GGA-PBEsol gives Sr2IrGe in R3m, no. 160 a DOS near EF (about ±0.2 eV) of 0.858 states/eV per atom, a G_Hill of 10.11 GPa, a Young's modulus E in the Hill approximation of 27.13 GPa, an elastic tensor component C11 of 81.29 GPa, an elastic tensor component C12 of 41.68 GPa and an elastic tensor component C13 of 7.60 GPa.

MS0 predicts that Y3Zn4Al2 in C2/m, no. 12 has a DOS near EF (about ±0.2 eV) of 0.598 states/eV per atom.